{"compound": "Zn3F7", "space_group": "Cmmm, orthorhombic", "method": "r2SCAN+rVV10, for the best-conducting or the mean polarisation", "first plasmon energy E_p (best-conducting or mean polarisation) [eV]": 2.63}